First-principles data

crystal  symmetry  system  theory  surface energy [J/m2]
gadolinium pyrosilicate (Gd2Si2O7)  P21/c  (010) surface plane, 5.5 Å thick film  PBEsol  1.07